Calculated properties

When Y3NiAl3Ge2 in P-62m is calculated with PBEsol, the enthalpy of formation is -0.80 eV/atom. We ran r2SCAN+SOC on the CaScTiPt2(100) surface in I-4m2 (6.6 Å film) and found that its specific surface energy is 1.43 J/m2. When the (110) surface of Sc3ZnAl2 in P4/mmm (4.6 Å film) is calculated with PET-OMat-S (machine-learned potential) (remark: doubtful: the cells may differ in a second way, such as a distortion that only some of them made, so their differences needn't come from the stated change), the specific surface energy is 1.20 J/m2. When Sb6S3Se2Te4 in Cm is calculated with PET-OMAD-S+D3(BJ) (machine-learned potential), the enthalpy of formation is -0.22 eV/atom. When LaYOs4 in F-43m is calculated with r²SCAN, the a-axis lattice constant is 7.643 Å. When the (10-10) surface of La3AuGa3Ge2 in P-62m (6.3 Å film) is calculated with vdW-DF2, the E_vac − EF is 2.37 eV. We ran PBEsol on a film with its surfaces parallel to the (100) planes of IrNi3B2 (about 11 Å thick ({111} on the underlying cubic axes), with Rh for the outermost Ir) and found that its computed Eg is 0.00 eV. When a Pb-on-Ni substitution in wolframite-type NiWO4 (1 in 4) is calculated with HLE17 (remark: not the ground state), the total magnetization of the cell is 6 μ_B and the largest single-site spin moment (m_max) is 1.641 μ_B. When an In-on-Al substitution in CsCl-type CoAl (1 in 16) is calculated with r²SCAN, the a-axis lattice constant is 2.843 Å, the mean distance between the dopant and its 8 nearest neighbours is 2.523 Å and the volume change per atom is 2.102 %. We ran TM on La2InGaO6 in P21/c (remark: doubtful: it includes the strain energy of another functional's geometry) and found that its enthalpy of formation is -2.75 eV/atom. When Ba4GaO in Pmn2_1 is calculated with LDA, the density of electronic states g(E) within roughly 0.4 eV on either side of the Fermi level is 0.967 states/eV per atom. When a neutral vacancy on the Rh sublattice in Ca2RhPd3Ge4 in P-4m2 (40-atom cell, from the pure elements) is calculated with HSE06 (remark: doubtful: it includes the strain energy of another functional's geometry), the formation enthalpy is 2.43 eV. When the Sc4SiTe3(100) surface in I4/mmm (5.7 Å film) is calculated with GAM, the E_vac − EF is 3.68 eV. We ran HSE12 on a film with its surfaces parallel to the (010) planes of Ta3Al (about 10 Å thick (on the ordered crystal's own axes)) and found that its computed Eg is 0.00 eV. When the Nb7Ru(100) surface in I4/mmm (6.9 Å film) is calculated with PBEsol, the density of electronic states g(E) within roughly 0.2 eV on either side of the Fermi level is 1.157 states/eV per atom. We ran r²SCAN on the (101) surface of WNi4 in I4/m (6.0 Å film) and found that its ⟨dNN⟩ is 2.415 Å, its slab thickness between the outermost nuclei is 5.129 Å and its smallest interatomic separation is 2.393 Å. We ran HSE06 on the Ba2MgAu6Al(10-10) surface in R-3m (7.9 Å film) (remark: doubtful: it includes the strain energy of another functional's geometry) and found that its specific surface energy is 0.66 J/m2. We ran r²SCAN on a neutral Ni vacancy in TiCo2Ni in P4/mmm (32-atom cell) (remark: doubtful) and found that its density of electronic states g(E) within roughly 0.4 eV on either side of the Fermi level is 0.516 states/eV per atom, its spin polarisation near the Fermi level is -77.99 %, its total magnetization of the cell is 14.23 μ_B and its largest single-site spin moment (m_max) is 1.393 μ_B. When BaZn in Pm-3m is calculated with PBEsol, the density of electronic states g(E) within roughly 0.2 eV on either side of the Fermi level is 0.737 states/eV per atom and the Fermi-surface average of vF is 6.332 10⁵ m/s. We ran PBEsol on the (010) surface of Ga2V2O7 in C2/m (8.5 Å film) and found that its magnetization M is 0.18 Bohr magnetons per atom. We ran r²SCAN on the CoTi2S4(100) surface in C2/m (16.4 Å film) and found that its magnetization M is 0.34 Bohr magnetons per atom. We ran PET-MAD-S 1.6 (machine-learned potential) on MgPd6Ag5 in Cmmm and found that its lowest optical phonon frequency at Γ (imaginary shown as negative) is 78.56 cm-1. When a Cd-on-Sc substitution in ScIn2AlN4 in Amm2 (1 in 4) is calculated with optB88-vdW (remark: doubtful: it includes the strain energy of another functional's geometry), the energy of substitution is 6.00 eV. We ran HSE06 on Ga6PNAs3Sb in Pm (remark: doubtful: it includes the strain energy of another functional's geometry) and found that its Ga6P2As3Sb–Ga6N2As3Sb mixing energy (Pmm2 endmembers as reference) is 15.04 meV atom⁻¹.